Computed values

Q: What does r²SCAN give for AlHfBO5 (space group P21/c)?
A: The computed least direct gap is 4.76 eV.

Task: estimate the GGA-PBEsol result for Sc3MnC4 (space group Immm).
Answer: bulk modulus 187 GPa

Q: What does the learned potential PET-MAD, at its own relaxed structure and not DFT's give for Mo4N3 (space group Imm2)?
A: The volume in a learned potential, at its own relaxed structure is 11.11 Å³ per atom, the formation energy in a learned potential, at its own relaxed structures is -0.270 eV per atom and the energy above rivals in a learned potential, at its own relaxed structures is 202 meV per atom.

Task: estimate the PBEsol+DMFT at 600 K with a fixed double counting, paramagnetic result for Co13Ir2Pd2B2 (space group P2/m) (double counting: fixed, bands: pbesol, kelvin: 600).
Answer: paramagnet's gap by DMFT 0.0 eV, mass enhancement by DMFT 3.27, electronic heat capacity coefficient γ by DMFT, per formula unit 509.6 mJ/(mol K²), paramagnet's largest lasting local moment along one axis by DMFT 1.30 μB and largest instantaneous local moment along one axis by DMFT 1.77 μB